Simulation summary

Task: estimate the LAK on r2SCAN geometries result for an O atom (bonded to 3 In and 1 Zn; 3.66 Å from the defect) at an O vacancy (charge 0; the missing O was bonded to 2 Ga and 3 Zn; nearest metals Zn at 1.7 Å, Ga at 1.7 Å, Ga at 2.3 Å, Zn at 2.4 Å and Zn at 2.5 Å) in amorphous InGaZnO4 of low density (5.53 g/cm³) (remark: such values missed their lab check; a learned potential made the glass; the sign means little, as η is near 1).
Answer: electric quadrupole coupling constant C_Q of the O-17 nucleus -2.93 MHz